DFT results

According to r²SCAN, vacancy-mediated titanium diffusion in hexagonal hafnium diboride (P6/mmm, No. 191) (on Hf's site, paired with a vacancy of Hf) has a Bader charge of Ti (in the lowest state) of 1.53 e, a magnetic moment of Ti (in the lowest state) of 0 μB, a relaxation volume (in the lowest state) of -6.6 Å³, a shortest Ti-B distance (in the lowest state) of 2.47 Å and a shortest Ti-Hf distance (in the lowest state) of 3.12 Å.